DFT results

[r2SCAN+U] monoclinic NiSn(PO4)2 (space group P21/m, #11): hole effective mass at 6° from [101] = 16 m_e, hole mass along the b-axis = 20 m_e
[r2SCAN+U] ZnCo3O7 (space group R-3): ab-plane hole mass = 6.1 m_e, hole mass parallel to the c-axis = 8.7 m_e
[r2SCAN+rVV10] rhombohedral Cs3Ac3PuS8 (space group R-3m, #166): ab-plane hole mass = 1.1 m_e, hole mass parallel to the c-axis = 7.8 m_e
[r²SCAN] monoclinic CoInTiSe3 (space group P21/m, #11): effective hole mass along a direction tilted 3° from the normal to the b–c plane = 1.4 m_e, hole band mass in a direction inclined at 3° to [001] = 3.9 m_e, hole mass along the b-axis = 5.3 m_e
[r²SCAN] triclinic In4Sn3O12 (space group P1, #1): effective hole mass along a direction tilted 24° from the normal to the b–c plane = 5.1 m_e, hole effective mass at 24° from [1−10] = 8.4 m_e, hole effective mass at 21° from [11−1] = 15 m_e
[r2SCAN+rVV10] GeSeCl2 (space group Pnna): hole mass along the b-axis = 1.9 m_e, a-axis hole effective mass = 1.9 m_e, hole mass parallel to the c-axis = 22 m_e
[r²SCAN] trigonal SrMg2P2 (space group P-3m1, #164): ab-plane hole mass = 0.68 m_e, hole mass parallel to the c-axis = 0.78 m_e
[r2SCAN+rVV10] monoclinic C4H10BrNO (space group P21/c, #14): hole effective mass at 2 degrees from the crystallographic a direction = 7.4 m_e, effective mass of holes at 2° to the ab-plane normal = 44 m_e, hole mass along the b-axis = 48 m_e
[r2SCAN+rVV10] C6H4N2O7U (space group C2): hole band mass in a direction inclined at 18° to [001] = 9.3 m_e, hole mass along the b-axis = 16 m_e, effective hole mass along a direction tilted 18° from the normal to the b–c plane = 39 m_e
[r2SCAN+U+rVV10] monoclinic NaIn2CrCl6 (space group P21/c, #14): effective mass of holes at 2° to the ab-plane normal = 1.3 m_e, hole mass along the b-axis = 3.6 m_e, hole effective mass at 2 degrees from the crystallographic a direction = 4.8 m_e
[r²SCAN] double perovskite Sr2LaBiO6: effective mass of holes along c* = 1.4 m_e, hole mass along the b-axis = 4.8 m_e, a-axis hole effective mass = 5.3 m_e
[r2SCAN+rVV10] rhombohedral NaTlIBr (space group R3m, #160): ab-plane hole mass = 2.1 m_e, hole mass parallel to the c-axis = 0.48 m_e